First-principles data

Q: What does GGA-PBEsol give for MnZnGe in P4/nmm (remark: not the ground state)?
A: The lowest zone-centre optic mode frequency (negative when imaginary) is 100.7 cm^-1.

Task: estimate the r²SCAN result for Ba2Ag2SeTeF2 in P4mm ((100)-plane biaxial strain: -1.5%).
Answer: lowest zone-centre optic mode frequency (negative when imaginary) 40.27 cm^-1

Q: What does MACE-MPA-0 (machine-learned potential) give for PtPdCu6 in P4/mmm?
A: The lowest zone-centre optic mode frequency (negative when imaginary) is 93.95 cm^-1.

Task: estimate the HSE result for Sc3Ti3Ru2Al4 in I4/mmm.
Answer: lowest zone-centre optic mode frequency (negative when imaginary) 125.7 cm^-1